DFT results

formula, functional, remark, interatomic distance of the former Ru–F bond in the product [Å], MBO of the broken Ru–F bond in the product, "r_Ru–Si (new bond, product geometry) [Å]", Mayer bond order between the newly bonded Ru and Si atoms in the product, "r_Si–F (new bond, product geometry) [Å]", Mayer bond order between the newly bonded Si and F atoms in the product
insertion RuOF4(g) + SiF2(g) → RuO(SiF3)F3(g), ωB97X-D3(BJ), "a species has a lower, rearranged form", 3.27, 0.00, 2.39, 0.83, 1.57, 1.23
insertion RuF5(g) + SiCl2(g) → Ru(SiCl2F)F4(g), ωB97X-D3(BJ), "a species has a lower, rearranged form", 3.22, 0.00, 2.42, 0.83, 1.57, 1.24